Calculated properties

At the Meep, on r2SCAN level, PbPr3Te2 in Immm shows a wire-grid polarisation extinction ratio for 365 nm light of 20.4 dB and a wire-grid polarizer transmittance at 365 nm of 67 %.
At the r2SCAN+rVV10 level, a BNbTa(041) slab in Cmcm shows a surface energy σ of 3.34 J m⁻².
According to DFT (r2SCAN), an Al3PdSi2Y3(20-21) slab in P-62m has a surface energy σ of 1.36 J m⁻².
According to r2SCAN+rVV10, a CdRh2Th2(211) slab in P4/mbm has a surface energy σ of 1.46 J m⁻².
At the hybrid DFT (HSE06) level, Cu2HgSe2SiTe2 in Fmm2 shows a calculated energy band gap of 0.72 eV.
At the r2SCAN+DMFT at 600 K with a fixed double counting, paramagnetic, with an assumed rate for phonons level, Co9HoMg2 in R-3m shows an electrical resistivity at 600 K from dynamical mean-field theory of 74 μΩ·cm.
At the r2SCANh, of the electrons alone, at long wavelengths level, Ca3La2O12Sb2Sr in P1 shows a linear birefringence of 0.025 and a refr. index of 1.911.
According to DFT (r2SCAN), InSSc2 in R-3m has a r2SCAN square-wire resistivity ρ (w = 8 nm, T = 300 K, any SOC correction included) of 40.7 μΩ·cm, a Drude relaxation time at room temperature (r2SCAN, with any spin-orbit correction) of 12.2 fs, a r2SCAN Ziman electron-phonon resistivity at 77 K, SOC-corrected where applicable of 4.70 μΩ·cm, a plasma energy ħω_p (r2SCAN) of 3.77 eV, a (1/ρ)(dρ/dT) of the phonon-limited resistivity at room temperature in r2SCAN with any SOC correction of 0.366 % per K and a ρ_max/ρ_min over directions (r2SCAN, SOC-corrected where applicable) of 1.52.
According to DFT (r2SCAN), Al2GeSe in I-42d has a net magnetic moment μ of 0.00 μ_B/atom.
At the DFT (r2SCAN) level, a Ba2MoO6Sr(111) slab in P2_1/c shows a surface energy σ of 0.84 J m⁻².
According to mBJ, CdGaSbTe in R3m has a calculated minimum direct gap minus fundamental gap with the modified Becke–Johnson potential of 0.00 eV.
At the r2SCAN+rVV10 level, RbAlF4 in P4/mbm shows a largest longitudinal-mode acousto-optic figure of merit of 0.79 10⁻¹⁵ s³/kg, a maximum Brillouin figure of merit n⁷p²/(ρv) of 28.3 10⁻⁹ m² s/kg, a pressure derivative of the average refractive index (dn/dP) of 4.80 10⁻³ per GPa and a maximum stress-optic coefficient of 0.88 per TPa.
At the r2SCAN+rVV10 level, ClLaNi in P-3m1 shows a crystallographic density Dx of 5.22 g/cm³, an energy above the convex hull of competing phases of 46 meV/atom and an energy of cohesion of 4.88 eV per atom.
According to r2SCAN+rVV10, dimercury(I) monofluorophosphate in Ibam has a net magnetic moment μ of 0.00 μ_B/atom.
At the r2SCAN+rVV10 level, the (100) surface of AgC2O2 in P21/c shows a surface energy σ of 0.33 J m⁻².
At the DFT (r2SCAN) level, AgCu2S4Sb in I-42m shows a V/N of 20.8 Å³/atom.